crystal	case	functional	remark	result
clean W(110) surface	reaction [C2H5S]* + HfCl4 → Cl* + [C2H5S]HfCl3* at a full inhibitor layer of diethyl sulfide (bound by Et2S → C2H5S* + C2H5*; 2.7 per nm²), 1.48 nm² slab cell, gas phase at 10 Pa	transition-state theory on r2SCAN+rVV10	not checked against measurements; an unconfirmed saddle; with estimated vibrations	log10 A (s⁻¹), reaction from the adsorbed state, 250 °C 11.8; log10 of the forward rate constant from the adsorbed state (s⁻¹) at 250 °C 12.7
ZB gallium(III) arsenide	missing Ga atom next to a missing As atom, charge -1, spin 1/2, about Cs symmetry, nucleus: Ga with 3 As at 2.40 to 2.41 Å, 4.24 Å from the atom with the most spin, mean of 2 alike	r2SCAN on HSE06 geometries	this charge is never the stable one	net unpaired spin inside the atomic Voronoi polyhedron 0.088 electrons